DFT results

BEEF-vdW predicts that the (100) surface of Mo<sub>3</sub>Ti (Cmmm) (film 9.4 angstroms in thickness) has a N(E) within ~0.2 eV of E<sub>F</sub> of 1.046 states/eV per atom. AM05 gives the point defect V<sub>Ti</sub>[0] (3-fold site) in CN<sub>4</sub>Ti<sub>8</sub> (R-3m) (simulation box of 26 atoms) a N(E) within ~0.4 eV of E<sub>F</sub> of 0.517 states/eV per atom. WC gives the point defect Hg<sub>Ga</sub> (site 6 of 6) in AsGa<sub>6</sub>In<sub>2</sub>P<sub>7</sub> (R3m) (1 of 18 replaced) a calculated widest DOS gap near the Fermi level E<sub>F</sub> of 0.624 eV and a calculated energy of the lowest unoccupied state relative to the highest occupied state of 0.000 eV. r2SCAN+SOC gives the (001) surface of La2GaTe (Cmcm) (17.4 Å film) a WF of 2.76 eV. r2SCAN meta-GGA predicts that Co substituting for Ni in Pd3Ni (I4/mmm) (1 in 8) has a N(E) within ~0.4 eV of E<sub>F</sub> of 1.134 states/eV per atom, a degree of spin polarisation around E<sub>F</sub> of -56.59 %, a M<sub>tot</sub> per cell of 16.16 μB and a maximum atom-resolved spin moment of 2.317 μB. r2SCAN meta-GGA gives the (100) surface of CaPb<sub>4</sub>S<sub>5</sub> (Immm) (film 8.3 angstroms in thickness) a γ<sub>surf</sub> of 0.43 J/m². r2SCAN meta-GGA predicts that Ag<sub>2</sub>LaO<sub>2</sub>Y (Imma) has a V/N of 19.8 Å3/atom. r2SCAN+SOC predicts that the (010) surface of HgS<sub>2</sub>Zn (Pna2<sub>1</sub>) (film 11.9 angstroms in thickness) has an electron affinity χ of 4.39 eV. PET-OMat-S (machine-learned potential) predicts that BaZnSe2 (P42/m) has a second-order elastic constant C<sub>44</sub> of 12.76 GPa, a ν<sub>H</sub> of 0.292, a longitudinal wave velocity of the polycrystalline aggregate of 3.057 km/s, a shear sound speed (polycrystalline) of 1.656 km/s and a θ<sub>D</sub> from the mean sound velocity of 165.7 K. HSE06 hybrid DFT gives the (11-20) surface of CGe<sub>9</sub> (R3m) (film 5.8 angstroms in thickness) (remark: doubtful) a WF of 4.50 eV. TASK gives the (001) surface of o-ErMnO<sub>3</sub> (film 5.2 angstroms in thickness) a VBM depth below vacuum of 5.40 eV. mTASK gives Br<sub>4</sub>Cs<sub>2</sub>Yb (I4/mmm) (remark: doubtful) a direction-averaged hole mass m<sub>h</sub> (harmonic mean) of 3.415 m0. DFT-LDA predicts that Al<sub>6</sub>CuPt (Pmmm) (remark: doubtful) has a N(E) within ~0.4 eV of E<sub>F</sub> of 0.371 states/eV per atom. optB88-vdW predicts that the (100) surface of Fe<sub>2</sub>Ge<sub>2</sub>Y (I4/mmm) (film 5.9 angstroms in thickness) has a WF of 3.90 eV. rev-vdW-DF2 gives chalcopyrite CuGaTe<sub>2</sub> (I-42d) a calculated energy of the lowest unoccupied state relative to the highest occupied state of 0.148 eV. r2SCAN meta-GGA predicts that the point defect Mg<sub>Sc</sub> in FOSc (Fddd) (1 of 8 replaced) (remark: doubtful) has a substitution energy of 5.34 eV.